DFT results

crystal; symmetry; system; functional; result
(102)-oriented BeCu₂SiS₄ surface; I4̄2m; slab: large; the study of adsorption in HSE06+D4 (starting from r2SCAN's structures); energy of adsorption of CO from the D4-corrected HSE06 hybrid functional -0.72 eV
(001)-oriented AgCaAsO₄ surface; Cmcm; -; r²SCAN; γ_surf 0.8 J/m²
palladium ruthenium iridium telluride PdRuIr₂Te₈; P2₁/m; -; r2SCAN+rVV10; K_0 95 GPa
CoBi3; P21/c; -; r²SCAN; net magnetic moment μ 0.0 Bohr magnetons per atom
strontium lead sulfide Sr₇PbS₈; Fm3̄m; -; r2SCAN+rVV10; formation energy from the elements -2.3 eV per atom
hafnium indium bismuth nitride Hf₄InBi₂N₂; P6₃/mmc; -; r²SCAN; formation energy from the elements -1.0 eV per atom
Th₄Ba₂LiKCO₃F₁₂; Cmmm; -; r2SCAN+rVV10; net magnetic moment μ 0.0 Bohr magnetons per atom
sodium gadolinium iodide NaGdI₄; P2/c; -; r²SCAN; mean atomic volume 42 Å³ per atom